First-principles data

At the PET-OMat corrected by r²SCAN+rVV10, by classical dynamics level, Dy7CaNa17Cl40 (P1) (element: Na, temperature: 600, vacancies: 2) shows a log10 of the Na tracer diffusion coefficient (or its upper bound) at 600 K with 2% Na vacancies, from MD with a DFT-corrected potential of -5.63 cm²/s, a logarithm of the sodium ion conductivity (or its upper limit) at 600 K with 2% vacancies on the sodium sublattice of -0.88 log₁₀ of S/cm and an activation energy for Na diffusion with 2% Na vacancies from MD with a DFT-corrected potential of 0.35 eV.